CuO (P42/mmc), -0.8% uniaxial strain along [100]; PBEsol+DMFT; largest lasting moment of a d shell in the paramagnet 0.833 μB; largest instantaneous moment of a d shell 0.938 μB
ordered SrSe₀.₂₅Te₀.₇₅ (No. 65); r²SCAN; transverse speed of sound in a polycrystal 2.263 km/s; elastic Debye temperature 226.0 K